1. CrGe2F6 in C2/c: hybrid DFT (HSE06) calculated direct band gap 3.67 eV
2. KIn5Se8 in C2/m: r²SCAN+rVV10 calculated direct band gap 1.23 eV
3. HoAcO3 in Pnma: hybrid DFT (HSE06) (remark: 4f levels left out) calculated direct band gap 5.91 eV, calculated electronic band gap E_g with SOC included 5.77 eV, calculated lowest direct bandgap including spin-orbit interaction 5.85 eV
4. KPbScCl6 in P-31c: hybrid DFT (HSE06) calculated direct band gap 5.06 eV, calculated electronic band gap E_g with SOC included 4.64 eV, calculated lowest direct bandgap including spin-orbit interaction 4.65 eV
5. Sr11Os4O24 in C2/c: DFT (r2SCAN) calculated direct band gap 0.26 eV, calculated electronic band gap E_g with SOC included 0.15 eV
6. Na3Ca2NpSe6 in C2/m: hybrid DFT (HSE06) calculated direct band gap 1.27 eV
7. Zn3BeS4 in P-43m: hybrid DFT (HSE06) calculated direct band gap 4.02 eV, calculated electronic band gap E_g with SOC included 4.00 eV
8. Bi3SbTe6 in R-3m: GW (G0W0 from r²SCAN) calculated direct band gap 0.76 eV, Z(VBM) 0.76, quasiparticle renormalization factor Z at the CBM 0.77
9. La3Au3Bi4 in I-43d: hybrid DFT (HSE06) calculated direct band gap 0.80 eV, calculated electronic band gap E_g with SOC included 0.52 eV, calculated lowest direct bandgap including spin-orbit interaction 0.60 eV
10. CsLiUF8 in I-4: hybrid DFT (HSE06) calculated direct band gap 4.55 eV, calculated electronic band gap E_g with SOC included 4.08 eV, calculated lowest direct bandgap including spin-orbit interaction 4.09 eV
11. Cs2AcBiSe4 in P2/m: hybrid DFT (HSE06) calculated direct band gap 2.55 eV, calculated electronic band gap E_g with SOC included 1.78 eV, calculated lowest direct bandgap including spin-orbit interaction 2.04 eV
12. K2AgYCl6 in P21/c: hybrid DFT (HSE06) calculated direct band gap 5.43 eV, calculated electronic band gap E_g with SOC included 5.17 eV
13. Li4GaIrO6 in C2: hybrid DFT (HSE06) calculated direct band gap 1.43 eV
14. Cs5AsSe4Cl2 in Amm2: hybrid DFT (HSE06) calculated direct band gap 2.46 eV, calculated electronic band gap E_g with SOC included 2.44 eV
15. Tl2Cr2USe6 in C2/m: hybrid DFT (HSE06) calculated direct band gap 1.17 eV
16. MnSc2CrO6 in P21/c: hybrid DFT (HSE06) calculated direct band gap 3.17 eV
17. Ca2Si5N8 in P21: hybrid DFT (HSE06) calculated direct band gap 4.68 eV, calculated electronic band gap E_g with SOC included 4.55 eV; vs measured: Ca2Si5N8 (monoclinic, Cc): optical gap = 4.44 eV
18. C16H20FeN14S2 in P-1: hybrid DFT (HSE06) calculated direct band gap 4.11 eV, calculated electronic band gap E_g with SOC included 4.06 eV
19. Cs3CrBr6 in P21/c: hybrid DFT (HSE06) calculated direct band gap 3.36 eV
20. YAg2ScSe4 in P2/m: hybrid DFT (HSE06) calculated direct band gap 2.21 eV, calculated electronic band gap E_g with SOC included 2.01 eV
21. Ac2CuO4 in I4/mmm: DFT (r2SCAN) calculated direct band gap 0.38 eV, calculated electronic band gap E_g with SOC included 0.07 eV
22. SrCaSn in P-62m: hybrid DFT (HSE06) calculated direct band gap 0.31 eV, calculated electronic band gap E_g with SOC included 0.27 eV, calculated lowest direct bandgap including spin-orbit interaction 0.27 eV
23. AgAsSeO6 in P312: hybrid DFT (HSE06) calculated direct band gap 2.78 eV, calculated electronic band gap E_g with SOC included 1.97 eV
24. Rb2Li2HfTe4 in C222: hybrid DFT (HSE06) calculated direct band gap 2.51 eV, calculated electronic band gap E_g with SOC included 2.38 eV, calculated lowest direct bandgap including spin-orbit interaction 2.47 eV